Simulation summary

We ran r²SCAN on ordered Ga0.5Al0.5As in P2_1/m, monoclinic and found that its volume is 23.4 Å³ per atom.
When PbSnTeSe in P2_1/m, monoclinic is calculated with rVV10, the volume is 32.2 Å³ per atom.